At the PBEsol on r²SCAN+rVV10 geometries level, Ca-substituted perovskite SrHfO₃ (4 Ca on Sr sites per 8 formula units) (single SQS, zero stress, space group Pm, pseudocubic axes a ≤ b ≤ c) (remark: not checked against measurements) shows a mean Born effective charge of Hf along a of 5.64 e, a mean Born effective charge of Hf along b of 5.63 e, a mean Born effective charge of Hf along c of 5.70 e, a mean Born effective charge of O along a of -2.69 e, a mean Born effective charge of O along b of -2.70 e and a mean Born effective charge of O along c of -2.74 e.

According to PBEsol on r²SCAN+rVV10 geometries, Hf-substituted perovskite SrTiO₃ (1 Hf on Ti sites per 8 formula units) (stress-free, space group R3, pseudocubic axes a ≤ b ≤ c) (remark: not checked against measurements) has a mean Born effective charge of Hf along a of 6.51 e, a mean Born effective charge of Hf along b of 6.51 e, a mean Born effective charge of Hf along c of 6.51 e, a mean Born effective charge of O along a of -3.07 e, a mean Born effective charge of O along b of -3.07 e and a mean Born effective charge of O along c of -3.07 e.

According to PBEsol on r²SCAN+rVV10 geometries, Ca-substituted perovskite SrHfO₃ (6 Ca on Sr sites per 8 formula units) (single SQS cell, stress σ = 0, SG P21/m, pseudocubic setting with a ≤ b ≤ c) (remark: not checked against measurements) has a mean Born effective charge of Hf along a of 5.60 e, a mean Born effective charge of Hf along b of 5.61 e, a mean Born effective charge of Hf along c of 5.68 e, a mean Born effective charge of O along a of -2.66 e, a mean Born effective charge of O along b of -2.69 e and a mean Born effective charge of O along c of -2.72 e.

At the PBEsol on r²SCAN+rVV10 geometries level, Hf-substituted perovskite BaTiO₃ (1 Hf on Ti sites per 8 formula units) (fully optimized at 0 GPa, space group R3m, pseudocubic axes chosen so that a ≤ b ≤ c) (remark: not checked against measurements) shows a mean Born effective charge of Hf along a of 6.59 e, a mean Born effective charge of Hf along b of 6.59 e, a mean Born effective charge of Hf along c of 6.59 e, a mean Born effective charge of O along a of -2.96 e, a mean Born effective charge of O along b of -2.96 e and a mean Born effective charge of O along c of -2.96 e.

At the PBEsol on r²SCAN+rVV10 geometries level, perovskite SrHfO3 with 2 La for Sr and 1 Sr vacancy in 8 formula units (lowest arrangement found, stress-free, space group Pm, pseudocubic axes a ≤ b ≤ c) (remark: not checked against measurements) shows a mean Born effective charge of Hf along a of 5.63 e, a mean Born effective charge of Hf along b of 5.65 e, a mean Born effective charge of Hf along c of 5.62 e, a mean Born effective charge of O along a of -2.74 e, a mean Born effective charge of O along b of -2.73 e and a mean Born effective charge of O along c of -2.74 e.